Simulation summary

compound; system; functional; remark; isotropic HFCC of ²⁹Si [MHz]; anisotropic part b of the silicon-29 hyperfine interaction (where A∥ = a + 2b) [MHz]
diamond cubic Si; substitutional vanadium impurity, charge 0, spin 1/2, about D2d symmetry, nucleus: Si with 4 Si at 2.35 to 2.36 Å, 5.98 Å from the atom with the most spin, mean of 8 alike; r²SCAN on HSE06 geometries; "the ground state is unsure; sensitive to the k-mesh; the isotropic part lacks core polarization"; 2.99; 0.46